With transition-state theory on RPBE//r2SCAN+rVV10, we obtain for the etch step *YF3 + *O + HF(g) + H2O(g) → *YF3-F + *O-H + H2O(g) (HF splitting its H-F bond over YF3 and O, with H2O as the proton's relay) on fluorinated bixbyite Y2O3(111), with 9.3 F per nm² (1.94 nm² cell) (remark: not checked against measurements; the surface has many forms, and lower ones may exist) a log10 of the rate constant of crossing the barrier in s⁻¹ (from the adsorbed state, 25 °C) of -7.1, a log10 of the rate constant of crossing the barrier in s⁻¹ (from the adsorbed state, 250 °C) of 1.3 and a log10 of the rate constant of crossing the barrier in s⁻¹ (from the adsorbed state, 600 °C) of 5.7. Calculations on the dissociation of adsorbed HCOOH into adsorbed COOH and H on N(CH3)2-precovered Mo(110) (2.7 N(CH3)2 per nm²) (slab cell with a surface area of 1.12 nm²) with harmonic transition-state theory on optB88-vdW//rev-vdW-DF2 (remark: the same calculation in rev-vdW-DF2 missed its lab check on clean surfaces' barriers; any barrier to entering the layer is left out) yield a log10 of the reaction probability per collision from the gas (300 °C, if the layer doesn't block it) of 0.0. With r2SCAN molecular dynamics, we obtain for one impact of a neutral 25 eV Xe atom on Cl/Si(100) at a coverage of 10.2 atoms/nm² (starting from the clean p(2×2) buckled-dimer surface) (normal incidence, impact parameter 1.55 Å to Cl (0.7 Å below the top) and 1.81 Å to another Cl (1.9 Å below the top), slab at 0 K, depths below the host's highest atom, negative above it) (remark: one trajectory, not a mean) a kinetic energy of the slab (at 1.3 fs) of 0.00 eV, a kinetic energy of the slab (at 11.6 fs) of 0.00 eV, a kinetic energy of the slab (at 22.3 fs) of 0.01 eV, a kinetic energy of the slab (at 33.3 fs) of 0.19 eV, a kinetic energy of the slab (at 44.9 fs) of 1.86 eV and a kinetic energy of the slab (at 57.9 fs) of 5.34 eV. Calculations on Mg substituting for Zn paired with an O vacancy at the 180° domain wall on (21-30) in wurtzite ZnO (IDB* structure, kink-kink separation 2.5 cells, kink-mediated wall motion using the existing kinks, charge q = 0, defect at (0.333, 0.667, 0) + (-0.333, 0.333, 0) in nonpolar-parent fractional coordinates, areal density 1/(89 Å²) on the wall) with LDA on r2SCAN+rVV10 geometries (remark: not checked against measurements) yield a highest overall climb for the wall to pass the defect (easier direction) of 0.714 eV, a highest overall climb for the wall to pass the defect (harder direction) of 0.714 eV and a barrier for the same area of wall without the defect of 0.524 eV. With ωB97M-V//r2SCAN+rVV10, we obtain for OH on non-crystalline Si3N4 with surface densities of 4.3 F and 4.3 NH per nm² (molecularly adsorbed at 0.86 per nm²) (remark: not checked against measurements; one small patch, and a learned potential made the glass; the surface is metastable, as it has a lower form; a bond of the surface opens) an adsorption energy (negative if bound) of -2.68 eV. Calculations on the reaction CoCp2(g) + 5/7 (CH3)3CNH2(g) → Co(s) + 15/7 CpH(g) + 5/7 CH3C(CH2)NH2(g) with r2SCAN+rVV10//rev-vdW-DF2 (remark: this method missed its lab check, putting depositions too far uphill) yield an electronic reaction energy of 1.20 eV, a reaction free energy with each gas at 1 bar (200 °C) of 0.22 eV, a reaction free energy with each gas at 1 bar (300 °C) of 0.03 eV and a reaction free energy with each gas at 1 bar (400 °C) of -0.15 eV. Calculations on interstitial N in Ga3AlP4 (space group P-43m) (an ordered alloy, with the pure elements as reservoirs) with r2SCAN with HSE06 band edges (remark: a lower state may be missing; not checked against measurements) yield a formation energy with Fermi level in mid gap of 2.07 eV and a most stable charge with Fermi level in mid gap of 0.00 e. With HSE06 ΔSCF, we obtain for a Si atom (bonded to 3 O at 1.57 to 1.85 Å and 1 N at 1.79 Å; 2.2 Å from the defect's centre; 0.7 Å into the amorphous SiO2 from the interface) at an O vacancy (charge +2; 1.4 Å into the amorphous SiO2 from the interface) in a stack of SiO2 on (1-100)-oriented GaN (remark: atoms' shifts narrowly missed their lab check; one small model of the interface; the frozen core made Si's shifts 12% too large in test molecules; not converged with the cell's size) a core-level Si 2p binding-energy shift (relative to the mean line inside the amorphous SiO2 without the defect) of 1.38 eV. With r2SCAN, we obtain for an O atom (bonded to 1 In, 1 Ga and 2 Zn; to 1 In and 2 Zn without the defect; 2.61 Å from the defect) at interstitial H (charge -1; as H on metal; nearest metals Zn at 1.6 Å, Zn at 1.7 Å, Ga at 2.5 Å, Zn at 2.5 Å and Ga at 3.0 Å) in amorphous multicomponent oxide with In, Ga and Zn cations in a mole ratio of 2:1:3 (remark: not checked against measurements; a learned potential made the glass; usually not the lowest form at this charge; without the cell's charged background, about 0.2 eV higher per unit of positive charge; with the core hole its sign may differ) an initial-state O 1s binding-energy shift (relative to its element's mean in the defect-free film) of -0.32 eV and an initial-state O 1s binding-energy shift (relative to the same atom without the defect) of 0.21 eV. With r2SCAN, we obtain for an O atom (neighbours Ga at 1.91 Å (which has 4 O), Ga at 1.98 Å (5 O), In at 2.28 Å (6 O), In at 2.32 Å (6 O)) in non-crystalline In-Ga oxide of metal composition In:Ga = 2:1 (melt-quench model no. 7, without defects) (remark: not checked against measurements; a learned potential made the glass) an initial-state O 1s binding-energy shift (relative to its element's mean in the defect-free film) of 0.69 eV. With r2SCAN, we obtain for helium in an interstitial position in CuAu-I ordered In0.5Ga0.5As (chemically ordered alloy, most stable configuration on the diffusion path) (remark: a rival form or path lies close; not checked against measurements) a relaxation volume (charge 0) of 4.2 Å³. Calculations on a substitutional silver dopant in cubic C (space group Fd-3m, no. 227) (charge +2, spin 1/2, about C3v symmetry, nucleus: C with 3 C at 1.49 Å and 1 Ag at 1.89 Å, with the most spin) with HSE06 yield an isotropic ¹³C hyperfine coupling a of 74.3 MHz, an axial ¹³C hyperfine coupling b (A∥ = a + 2b) of 59.4 MHz, a net spin on the atom (in its Voronoi cell) of 0.473 electrons, a net s spin on the atom (in its PAW sphere) of 0.021 electrons and a net p spin on the atom (in its PAW sphere) of 0.320 electrons. Calculations on rutile TiO2 with 1 La for Ti and 1 interstitial Li in 16 formula units (lowest arrangement found, stress-free, space group P1, the ideal rutile cell's axes a ≤ b, single domain at 0 K and fixed strain) with PBEsol (remark: the same calculation in r2SCAN+rVV10 missed its lab check; the rutile cell is partly reconstructed; the rutile cell can't hold a distortion that may lower it; a very soft mode makes the permittivity uncertain along one axis; the cell is polar, so this may be a frozen ferroelectric's response; undoped rutile TiO2 comes out much too soft) yield a mean static permittivity of 266, a static permittivity along a of 285, a static permittivity along b of 166 and a static permittivity along c of 345. With r2SCAN, we obtain for fluorine incorporated in place of oxygen in an amorphous oxide of In, Ga and Zn in the atomic ratio 3:1:2 (remark: a learned potential made the glass; not checked against measurements; some sites trap no further electrons; some of its traps are shallow in r2SCAN, and may ionise in a larger cell) a standard deviation over sites of the transition level (+1/-1) of 0.38 eV. Calculations on the reaction Sc* + 3 F* + 3 Si(CH3)3(OCH3)(g) → Sc vacancy + Sc(OCH3)3(g) + 3 SiF(CH3)3(g) at a top Sc atom (originally bonded to 6 F) on ScF3 (100) facet at its site of sixfold coordination (1.62 nm² slab cell) with rev-vdW-DF2//r2SCAN+rVV10 (remark: r2SCAN+rVV10 missed its lab check on which materials etch; includes a rearrangement of the surface; the vacancy's form may be peculiar to r2SCAN+rVV10) yield an overall reaction energy per atom removed of 4.37 eV. With r2SCAN+rVV10, we obtain for the band of the bend of GeH bonded to three Ge (4 modes per cell) at the reacting site before the step SiH3* → SiH* + H2(g) (at two bonded surface atoms (Ge-SiH3 and Ge-H)) on otherwise H-saturated Ge(110) surface (1.4 nm² per periodic cell) (remark: not checked against measurements) an infrared intensity (per cell, field normal to the surface) of 1.4 km/mol.